Computed values

Task: estimate the RPBE result for substitutional P (Si site) at the (111) twin boundary of NiSi in the MnP structure (number of solute atoms per unit GB area = 0.88 nm⁻²) (remark: not checked against measurements).
Answer: segregation energy from the same sort of site in bulk NiSi (negative if bound) at the most stable site -0.35 eV